Task: estimate the harmonic transition-state theory on RPBE//rev-vdW-DF2 result for the surface reaction HCOOH_ads → CHOH_ads + O_ads on Mo(110) with 5.3 × 10¹⁴ cm⁻² of preadsorbed Cl (surface cell area 1.12 nm²) (remark: the barrier may be too high, as the path starts above the reactants' lowest state; the layer rearranges into a higher form than its reference, and a lower one may exist).
Answer: common logarithm of the rate constant of the back reaction in s⁻¹ per site, at 300 °C and unit coverages 1.7

Task: estimate the harmonic transition-state theory on RPBE//rev-vdW-DF2 result for bond scission in adsorbed Si₃H₈ yielding SiH₃SiH₂SiH₂* + H* on the Si/Ti-terminated (131) plane of the C54 polymorph of TiSi₂ (Miller indices for a < b < c) (remark: a bond is so stretched that an adsorbate may be little more than its pieces; it probably has a faster way to split).
Answer: common logarithm of the rate constant of the back reaction in s⁻¹ per site, at 300 °C and unit coverages 6.8

Q: What does harmonic transition-state theory on r2SCAN+rVV10//rev-vdW-DF2 give for the reaction Ru(C2H5)Cp(CO)2* + O* → Ru(cyclo[CCHCHCHCH])(C2H5)(CO)2* + OH* on Ru(10-11) (remark: the same calculation in rev-vdW-DF2 missed its lab check on barriers; a ligand is bound by another atom than usual; a pose with a barely broken bond is lower)?
A: The common logarithm of the rate constant of the back reaction in s⁻¹ per site, at 300 °C and unit coverages is -2.8.

Task: estimate the harmonic transition-state theory on optB88-vdW//rev-vdW-DF2 result for the conversion of cyclic BBB to open-chain BBB (both adsorbed) on Rh(211) (remark: the same calculation in rev-vdW-DF2 missed its lab check on barriers; the surface itself rearranges; the saddle has no imaginary mode on a rigid slab; the barrier may be too low, as DFT didn't follow the whole path).
Answer: common logarithm of the rate constant of the back reaction in s⁻¹ at 300 °C 5.2